DFT results

PBEsol run on Al8As7Sb [C2], Sn substituting for Al (site 2 of 4), 1 in 16 finished: theoretical widest gap near the Fermi level = 1.107 eV, theoretical gap between filled and empty levels = 0.000 eV
r2SCAN run on GeNiPtSi [Pm, #6], gallium at the platinum position (next to 2 Ge, 2 Ni, 2 Pt and 4 Si), substitution level 1/8 finished: density of states within about 0.4 eV of the Fermi level = 0.351 states/eV per atom